Simulation summary

Q: What does r2SCAN meta-GGA give for Zn3Be2O5 [P21]?
A: The calculated least direct gap is 2.95 eV.